When KLaTi2O6 in Pmm2, No. 25 is calculated with PBEsol, the E_f is -3.17 eV atom⁻¹.